Computed values

According to r2SCAN ΔSCF on r2SCAN+rVV10 geometries, an O atom (bonded to C, and to Al of the surface) of intact adsorbed acetic acid on hydroxylated α-Al2O3(0001), with 5.1 terminal OH and 5.1 bridging OH per nm² (coverage 0.73 per nm²) (remark: not checked against measurements; a bond of the surface opens) has a core-level O 1s binding-energy shift (relative to O bonded to C in gaseous AcOH) of 1.16 eV, an initial-state part of the O 1s shift (relative to O bonded to C in gaseous AcOH) of 2.43 eV and a final-state (screening) part of the O 1s shift (relative to O bonded to C in gaseous AcOH) of -1.27 eV.

At the HSE06 ΔSCF on r2SCAN geometries level, an O atom (neighbours Ga at 1.84 Å (which has 4 O), Ga at 1.90 Å (5 O), Ga at 2.01 Å (5 O)) in amorphous-phase Ga2O3 (melt-quench model no. 7, without defects) (remark: not checked against measurements; a learned potential made the glass) shows a core-level O 1s binding-energy shift (relative to its element's mean in the defect-free film) of -0.74 eV.

At the r2SCAN ΔSCF level, an O atom (of a hydroxyl; neighbours In at 2.22 Å (which has 5 O), In at 2.30 Å (6 O), In at 2.38 Å (6 O); H at 0.980 Å; 0.98 Å from the defect) at interstitial H (charge +1; as a hydroxyl; nearest metals In at 2.4 Å, In at 2.6 Å, In at 2.7 Å, In at 2.9 Å and In at 3.0 Å) in amorphous-phase In2O3 (remark: a learned potential made the glass; without the cell's charged background, about 0.2 eV higher per unit of positive charge) shows a core-level O 1s binding-energy shift (relative to its element's mean in the defect-free film) of 1.57 eV.

At the LAK ΔSCF on r2SCAN geometries level, an O atom (neighbours Ga at 1.87 Å (which has 4 O), Zn at 2.00 Å (4 O), Zn at 2.05 Å (4 O), Zn at 2.13 Å (4 O)) in amorphous Ga-Zn-O with Ga:Zn = 1:2 (melt-quench model no. 7, without defects) (remark: not checked against measurements; a learned potential made the glass) shows a core-level O 1s binding-energy shift (relative to its element's mean in the defect-free film) of -0.13 eV.

At the r2SCAN ΔSCF on r2SCAN+rVV10 geometries level, an O atom (bonded to Mo) of intact adsorbed MoO2Cl2 on clean wurtzite ZnO(10-10) (adsorption density 0.75 nm⁻²) (remark: not checked against measurements; partly dissociated, with a bond stretched by over 18%; at best metastable, as a reacted form is lower; less sure, as electrons probably drifted into a level that the hole pulls down) shows a core-level O 1s binding-energy shift (relative to O bonded to Mo in gaseous MoO2Cl2) of -1.90 eV and a final-state (screening) part of the O 1s shift (relative to O bonded to Mo in gaseous MoO2Cl2) of -1.56 eV.

At the LAK ΔSCF on r2SCAN geometries level, an O atom (neighbours Ga at 1.86 Å (which has 4 O), Zn at 1.96 Å (2 O), Zn at 1.98 Å (5 O); 3.47 Å from the defect) at an O vacancy holding one H (charge -1; as H on metal; the missing O was bonded to 2 Ga and 1 Zn; nearest metals Ga at 1.4 Å, Zn at 1.8 Å, Ga at 2.2 Å, Ga at 3.1 Å and Ga at 3.2 Å) in amorphous Ga-Zn-O with Ga:Zn = 2:1 (remark: not checked against measurements; a learned potential made the glass; metals trap two of the electrons; without the cell's charged background, about 0.2 eV higher per unit of positive charge) shows a core-level O 1s binding-energy shift (relative to its element's mean in the defect-free film) of -0.60 eV.

At the PBEsol ΔSCF on r2SCAN+rVV10 geometries level, an O atom (in O2; bonded to O, and to 2 Pd of the surface) of reacted O3 (split into O2 (on Pd) and O (on Pd)) on clean Pd(111) (adsorption density 0.95 nm⁻²) (remark: not checked against measurements; other products may be lower) shows a core-level O 1s binding-energy shift (relative to O bonded to 2 O in gaseous O3, after adding the adsorbate-free surface's work function) of -10.44 eV.

According to HSE06 ΔSCF, an O atom (bonded to 3 Si at 1.79 to 1.84 Å; 0.3 Å from the defect's centre; 1.0 Å into the 4H-SiC from the interface) at a C vacancy (charge +2; 0.8 Å into the 4H-SiC from the interface) in a stack of SiO2 on 4H-SiC(11-20) (remark: atoms' shifts narrowly missed their lab check; one small model of the interface; atoms move off their sites) has a core-level O 1s binding-energy shift (relative to the same atom without the defect) of 2.72 eV.

According to r2SCAN ΔSCF on r2SCAN+rVV10 geometries, an O atom (bonded to H and C; donating an H bond to O) of intact adsorbed hexafluoroacetylacetone (enol) on clean (110)-oriented In0.5Ga0.5As surface (adsorption density 0.69 nm⁻²) (remark: not checked against measurements; the alloy is an ordered stand-in) has a core-level O 1s binding-energy shift (relative to O bonded to H and C in gaseous Hhfac) of -3.11 eV, an initial-state part of the O 1s shift (relative to O bonded to H and C in gaseous Hhfac) of -1.28 eV and a final-state (screening) part of the O 1s shift (relative to O bonded to H and C in gaseous Hhfac) of -1.83 eV.

According to r2SCAN ΔSCF, an O atom (neighbours Zn at 1.98 Å (which has 4 O), Zn at 1.98 Å (4 O), Zn at 2.00 Å (4 O), Zn at 2.04 Å (4 O); 2.73 Å from the defect) at an O vacancy holding one H (charge +1; as H on metal; the missing O was bonded to 5 Zn; nearest metals Zn at 1.9 Å, Zn at 2.3 Å, Zn at 2.3 Å, Zn at 2.4 Å and Zn at 2.7 Å) in amorphous Ga-Zn-O with Ga:Zn = 1:5 (remark: not checked against measurements; a learned potential made the glass; without the cell's charged background, about 0.2 eV higher per unit of positive charge) has a core-level O 1s binding-energy shift (relative to its element's mean in the defect-free film) of 0.21 eV.

According to RPBE ΔSCF on r2SCAN+rVV10 geometries, an O atom (bonded to H and C) of intact adsorbed EtCOOH on clean Co(0001) (adsorption density 1.19 nm⁻²) (remark: not checked against measurements) has a core-level O 1s binding-energy shift (relative to O bonded to H and C in gaseous EtCOOH, after adding the adsorbate-free surface's work function) of -1.58 eV.

At the HSE06 ΔSCF on r2SCAN+rVV10 geometries level, an O atom (in C5H7O2; bonded to C, and to Hf of the surface) of reacted acetylacetone (enol) (split into C5H7O2 (on Hf) and H (on O)) on (-111) face of monoclinic-phase HfO2 hydroxylated to 2.3 terminal and 2.3 bridging OH nm⁻² with 2.3 coadsorbed H2O nm⁻² (adsorption density 0.76 nm⁻²) (remark: not checked against measurements; other products may be lower) shows a core-level O 1s binding-energy shift (relative to O bonded to C in gaseous Hacac) of -0.86 eV.

At the HSE06 ΔSCF level, an added O atom (bonded to 1 H at 0.97 Å and 1 Si at 1.60 Å with an angle of 120°; 4.8 Å into the amorphous SiO2 from the interface) at a Si dangling bond (backed by three O) with added OH (charge 0; 4.5 Å into the amorphous SiO2 from the interface) in a stack of SiO2 on Si0.75Ge0.25(110) strained to Si (remark: atoms' shifts narrowly missed their lab check; one small model of the interface) shows a core-level O 1s binding-energy shift (relative to the mean line inside the amorphous SiO2 without the defect) of -0.38 eV.

At the PBEsol ΔSCF on r2SCAN+rVV10 geometries level, an O atom (in ClMoO2; bonded to Mo, and to Y of the surface) of reacted MoO2Cl2 (split into ClMoO2 (on O and Y) and Cl (on Y)) on fluorinated bixbyite Y2O3(111) surface (3.1 bridging F/nm²) (adsorption density 0.52 nm⁻²) (remark: not checked against measurements; other products may be lower; less sure, as electrons probably drifted into a level that the hole pulls down) shows a core-level O 1s binding-energy shift (relative to O bonded to Mo in gaseous MoO2Cl2) of -2.06 eV.

According to RPBE ΔSCF on r2SCAN+rVV10 geometries, an O atom (in Cl3OW; bonded to W) of reacted WOCl4 (split into Cl3OW (on Ir and O) and Cl (on Ir)) on (2×2)-O_fcc/Ir(111) at θ_O = 0.25 (adsorption density 0.98 nm⁻²) (remark: not checked against measurements; other products may be lower) has a core-level O 1s binding-energy shift (relative to O bonded to W in gaseous WOCl4, after adding the adsorbate-free surface's work function) of -2.86 eV.

According to r2SCAN ΔSCF on HSE06 geometries, an O atom (bonded to 1 Ga at 1.81 Å, 1 Al at 1.83 Å and 1 Mg at 1.94 Å; bonded to the added Mg; 0.3 Å into the amorphous Al2O3 from the interface) at a Ga dangling bond (backed by two As and one O) with Mg in place of the Ga (charge +2; 0.2 Å into the amorphous Al2O3 from the interface) in a stack of Al2O3/Ga-terminated GaAs(001) (remark: atoms' shifts narrowly missed their lab check; one small model of the interface; includes a wider rearrangement of the stack; atoms move off their sites; the defect has rebonded away from its first site) has a core-level O 1s binding-energy shift (relative to the same atom without the defect) of 0.94 eV.

According to r2SCAN ΔSCF on HSE06 geometries, an O atom (bonded to 2 Si at 1.62 to 1.65 Å with an angle of 132°; 3.1 Å from the defect's centre; 1.5 Å into the amorphous SiO2 from the interface) at a Si dangling bond (backed by two Si and one Ge, a centre of the Pb family) (charge 0; spin moment 1 μB; 0.9 Å into the Si0.5Ge0.5 from the interface) in a stack of SiO2 on Si0.5Ge0.5(001) strained to Si (remark: atoms' shifts narrowly missed their lab check; one small model of the interface; the alloy is an ordered stand-in; the mean of any spin-split line) has a core-level O 1s binding-energy shift (relative to the mean line inside the amorphous SiO2 without the defect) of -0.92 eV.

According to r2SCAN ΔSCF on HSE06 geometries, an added O atom (bonded to 1 H at 0.96 Å and 2 Al at 1.84 to 2.05 Å; 0.7 Å into the amorphous Al2O3 from the interface) at an As dangling bond (backed by one Al, one Ga and one In) with added OH (charge -1; spin moment 1 μB; 0.1 Å into the In0.5Ga0.5As from the interface) in a stack of Al2O3/As-terminated In0.5Ga0.5As(001) (remark: atoms' shifts narrowly missed their lab check; one small model of the interface; the alloy is an ordered stand-in; the mean of any spin-split line; the passivant doesn't stay bonded at the defect; the defect has rebonded away from its first site) has a core-level O 1s binding-energy shift (relative to the mean line inside the amorphous Al2O3 without the defect) of -0.39 eV.

At the r2SCAN ΔSCF on HSE06 geometries level, an O atom (bonded to 1 Si at 1.68 Å and 2 Al at 1.89 to 1.97 Å; 2.3 Å from the defect's centre; 0.6 Å into the amorphous SiO2 from the interface) at an O vacancy with added H (charge -1; 1.4 Å into the amorphous Al2O3 from the interface) in a stack of amorphous Al2O3 on amorphous SiO2 (remark: atoms' shifts narrowly missed their lab check; one small model of the interface; includes a wider rearrangement of the stack; includes this model's interface dipole) shows a core-level O 1s binding-energy shift (relative to the mean line inside the amorphous Al2O3 without the defect) of 0.60 eV.

At the LAK ΔSCF on r2SCAN geometries level, an O atom (neighbours Zn at 1.93 Å (which has 4 O), In at 2.10 Å (5 O), In at 2.18 Å (6 O), In at 2.22 Å (6 O)) in amorphous 3:1:1 indium-gallium-zinc oxide (melt-quench model no. 5, without defects) (remark: not checked against measurements; a learned potential made the glass) shows a core-level O 1s binding-energy shift (relative to its element's mean in the defect-free film) of 0.22 eV.

According to HSE06 ΔSCF, an O atom (bonded to 2 Si at 1.61 to 1.62 Å with an angle of 163°; 2.7 Å from the defect's centre; 0.6 Å into the amorphous Si4O5N2 from the interface) at a regular Si-Si bond with added O (charge 0; 0.9 Å into the Si from the interface) in a stack of Si4O5N2-on-silicon system with (001) substrate orientation (remark: atoms' shifts narrowly missed their lab check; one small model of the interface) has a core-level O 1s binding-energy shift (relative to the mean line inside the amorphous Si4O5N2 without the defect) of -0.74 eV.

At the PBEsol ΔSCF on HSE06 geometries level, an O atom (bonded to 2 Al at 1.81 to 1.92 Å and 2 Zn at 1.98 to 2.17 Å; 3.4 Å from the defect's centre; at the interface) at N on O's site with added H (charge 0; 1.7 Å into the amorphous InGaZn4O7 from the interface) in a stack of amorphous Al2O3 on amorphous InGaZn4O7 (remark: atoms' shifts narrowly missed their lab check; one small model of the interface) shows a core-level O 1s binding-energy shift (relative to the same atom without the defect) of 0.10 eV, an initial-state part of the O 1s shift (relative to the same atom without the defect) of 0.08 eV and a final-state (screening) part of the O 1s shift (relative to the same atom without the defect) of 0.02 eV.

According to HSE06 ΔSCF on r2SCAN+rVV10 geometries, an O atom (in C5H7O2; bonded to C; accepting 2 H bonds from O) of reacted acetylacetone (enol) (split into C5H7O2 (on Zr) and H (on O)) on hydroxyl-covered monoclinic ZrO2(001) with a bridging OH density of 7.5 × 10¹⁴ cm⁻² (adsorption density 0.93 nm⁻²) (remark: not checked against measurements; other products may be lower) has a core-level O 1s binding-energy shift (relative to O bonded to C in gaseous Hacac) of -1.16 eV.

At the r2SCAN ΔSCF level, an O atom (neighbours Zn at 2.00 Å (which has 4 O), In at 2.19 Å (6 O), In at 2.27 Å (6 O), In at 2.28 Å (6 O)) in amorphous In-Zn oxide (In:Zn = 2:1) (defect-free, quenched sample 6) (remark: not checked against measurements; a learned potential made the glass) shows a core-level O 1s binding-energy shift (relative to its element's mean in the defect-free film) of 0.12 eV.